| compound | space group | theory | result |
|---|---|---|---|
| TcAc$_{2}$CaO$_{6}$ | P2$_{1}$/c | DFT (r2SCAN) | formation energy -3.07 eV per atom |
| Sn$_{3}$AsSe$_{2}$ | I4/mmm | r2SCAN+rVV10 | formation energy -0.30 eV per atom |
| PdCd$_{2}$Rb$_{2}$Cl$_{8}$ | C2/m | r2SCAN+rVV10 | distance to the next valence band 0.09 eV |
| PdNiSe$_{4}$ | P2/m | r2SCAN+rVV10 | permittivity at 633 nm (ε1) -7.7; permittivity at 633 nm (ε2) 27 |